Calculated properties

Within r²SCAN-D4/SMD//B3LYP-D4, the aqueous cleavage of the Si-O bond of Si(OH)2-O in the ring Si(OH)2O(SiH2O)2 (a cluster model of strained SiO2) by two HF (3 further explicit waters, etchant at 1 mol/L, its parts already together, associative path) (remark: this method missed its lab check) is found to have a ΔG‡(25 °C, largest rise from reactants or any earlier minimum) of 48.7 kJ/mol and a log10 of the Eyring rate constant per bond (s⁻¹) at 25 °C and 1 M preassociated etchant of 4.3.
Within ωB97M-V/SMD//B3LYP-D4, the aqueous cleavage of the Si-C bond of SiF3-CH3 (a cluster model of a low-k organosilicate) by water (6 further explicit waters, in pure water, associative path) (remark: this method missed its lab check) is found to have a ΔG‡(25 °C, largest rise from reactants or any earlier minimum) of 145.3 kJ/mol and a log10 of the Eyring rate constant per bond (s⁻¹) in pure water at 25 °C of -12.7.
Within r²SCAN-D4/SMD//B3LYP-D4, the wet-etch step in which H2O2 cleaves the Al-N bond of Al(NH2)2(NH3)-NHAl(NH2)2(NH3), a cluster representing AlN, in water without breaking its own O-O bond (microsolvated by 3 extra waters, 1 mol/L etchant, metal binds the entering ligand first) (remark: this method missed its lab check; the metal has fewer neighbors than in many solids, so may react far more easily than its film; the metal may hold too few waters; ωB97M-V's barriers on metals are below measured ones; forms with a further bridge, which can be much lower, were left out) is found to have a ΔG‡(25 °C, largest rise from reactants or any earlier minimum, incl. off-path) of 54.3 kJ/mol and a per-bond log10 TST rate (rate in s⁻¹) for 1 M etchant at T = 25 °C of 3.3.
Ge(OH)3-OSiH3 + F⁻(aq) (Ge–O cleavage, SiGe oxide cluster model) (no further explicit waters, etchant at 1 mol/L, associative path) was studied in ωB97M-V/C-PCM//B3LYP-D4 (remark: this method missed its lab check; with so few waters the barrier may be far off), where its ΔG‡(25 °C, largest rise from reactants or any earlier minimum) equals 71.1 kJ/mol and its per-bond log10 TST rate (rate in s⁻¹) for 1 M etchant at T = 25 °C equals 0.3.